Within r2SCAN, Cs2Rb2Au2PAs [Pm] (on the lattice of Cs2Rb2Ag2PAs) is found to have an average nearest-neighbor distance ⟨dNN⟩ of 3.022 Å and an average of the 2 shortest interatomic distances from the Au site of 2.460 Å.

Ga5P3As2 [C2] (+3.38% shear strain between [010] and [001]) was studied in HSE06, where its average nearest-neighbor distance ⟨dNN⟩ equals 2.376 Å, its minimum first-shell distance around As equals 2.435 Å and its distance from As to its farthest first-shell neighbor equals 2.470 Å.

Within PBEsol, MnRuCoGa [R3m] (on the lattice of MnRuIrGa) (remark: doubtful) is found to have an average nearest-neighbor distance ⟨dNN⟩ of 2.552 Å and an average of the 8 shortest interatomic distances from the Co site of 2.580 Å.

Within PBEsol, In3WMn4 [P4/mmm] (on the lattice of Ti4WIn3) is found to have an average nearest-neighbor distance ⟨dNN⟩ of 2.815 Å and a mean radius of the first coordination shell around the manganese site of 2.957 Å.

Within r2SCAN, PtRh3V2 [Cmmm] (+1.5% shear strain between [010] and [001]) is found to have an average nearest-neighbor distance ⟨dNN⟩ of 2.646 Å, a minimum first-shell distance around Pt of 2.674 Å and a distance from Pt to its farthest first-shell neighbor of 2.709 Å.

Within PBEsol, Y6FeBi2 [P-62m] (on the lattice of Y6FeSb2) is found to have an average nearest-neighbor distance ⟨dNN⟩ of 3.015 Å and an average of the 9 shortest interatomic distances from the Bi site of 3.212 Å.

Within PBEsol, BiCoTi [F-43m] (on the lattice of TiCoSb) is found to have an average nearest-neighbor distance ⟨dNN⟩ of 2.519 Å and an average of the 4 shortest interatomic distances from the Bi site of 2.519 Å.

Cr2B (dichromium boride) [I4/mcm] (+2% biaxial strain in the (001) plane, other dimensions held) was studied in r2SCAN, where its average nearest-neighbor distance ⟨dNN⟩ equals 2.182 Å, its minimum first-shell distance around B equals 2.122 Å and its distance from B to its farthest first-shell neighbor equals 2.212 Å.

Within r2SCAN, Mg4MnCd3S4Te4 [Cm] (+4.5% uniaxial strain along [010], other dimensions held) is found to have an average nearest-neighbor distance ⟨dNN⟩ of 2.594 Å, a minimum first-shell distance around Mg of 2.462 Å and a distance from Mg to its farthest first-shell neighbor of 2.827 Å.

Pt3Co [C2/m] (spins up-up-down-down) was studied in PBEsol, where its average nearest-neighbor distance ⟨dNN⟩ equals 2.613 Å.

AlInNb4C2 [P-6m2] (on the lattice of V4InAlC2) was studied in r2SCAN, where its average nearest-neighbor distance ⟨dNN⟩ equals 2.248 Å and its average of the 3 shortest interatomic distances from the Nb site equals 2.093 Å.

Within r2SCAN, Al4Ba [I4/mmm] (+1.5% biaxial strain in the (001) plane, other dimensions held) is found to have an average nearest-neighbor distance ⟨dNN⟩ of 2.894 Å, a minimum first-shell distance around Ba of 3.544 Å and a distance from Ba to its farthest first-shell neighbor of 3.658 Å.

ScAu4As2 [P42/mnm] (on the lattice of ScCu4As2) was studied in r2SCAN, where its average nearest-neighbor distance ⟨dNN⟩ equals 2.456 Å and its average of the 9 shortest interatomic distances from the Au site equals 2.601 Å.

Within r2SCAN, Al2MgTe4 [Ama2] (on the lattice of MgGa2Te4) is found to have an average nearest-neighbor distance ⟨dNN⟩ of 2.631 Å and an average of the 4 shortest interatomic distances from the Al site of 2.656 Å.

Ga8Ni3CoY4 [Cm] was studied in r2SCAN (remark: doubtful), where its average nearest-neighbor distance ⟨dNN⟩ equals 2.559 Å.

AlInPSb [P-4m2] (on the lattice of GaAlPSb) was studied in r2SCAN, where its average nearest-neighbor distance ⟨dNN⟩ equals 2.456 Å and its average of the 4 shortest interatomic distances from the In site equals 2.583 Å.

Within PBEsol, AlIn5Sb3As3 [P3m1] (on the lattice of Ga5AlSb3As3) is found to have an average nearest-neighbor distance ⟨dNN⟩ of 2.532 Å and an average of the 4 shortest interatomic distances from the In site of 2.567 Å.

Within r2SCAN, NiPdRh4 [Amm2] (on the lattice of Co4PdNi) is found to have an average nearest-neighbor distance ⟨dNN⟩ of 2.498 Å and an average of the 12 shortest interatomic distances from the Rh site of 2.537 Å.

Sn4Pd2Ni [Cm] (-4.5% biaxial strain in the (010) plane, other dimensions held) was studied in r2SCAN, where its average nearest-neighbor distance ⟨dNN⟩ equals 2.605 Å, its minimum first-shell distance around Ni equals 2.595 Å and its distance from Ni to its farthest first-shell neighbor equals 2.729 Å.

FeRe [Pmma] (on the lattice of MnFe) was studied in PBEsol, where its average nearest-neighbor distance ⟨dNN⟩ equals 2.377 Å and its average of the 12 shortest interatomic distances from the Re site equals 2.428 Å.

Within r2SCAN, Y4CNS2 [P2/m] (+1.6% biaxial strain in the (001) plane, other dimensions held) is found to have an average nearest-neighbor distance ⟨dNN⟩ of 2.595 Å, a minimum first-shell distance around N of 2.530 Å and a distance from N to its farthest first-shell neighbor of 2.538 Å.

CaLi4As2 [C2/m] (on the lattice of CaLi4P2) was studied in PBEsol, where its average nearest-neighbor distance ⟨dNN⟩ equals 2.551 Å and its average of the 10 shortest interatomic distances from the As site equals 2.707 Å.

Within rev-vdW-DF2, Fe4STe3 [P4mm] (+4.5% biaxial strain in the (001) plane, other dimensions held) is found to have an average nearest-neighbor distance ⟨dNN⟩ of 2.420 Å, a minimum first-shell distance around Te of 2.493 Å and a distance from Te to its farthest first-shell neighbor of 2.592 Å.

AlPtW6 [P4/mmm] (on the lattice of W6PtNi) was studied in r2SCAN, where its average nearest-neighbor distance ⟨dNN⟩ equals 2.768 Å and its average of the 12 shortest interatomic distances from the Al site equals 2.771 Å.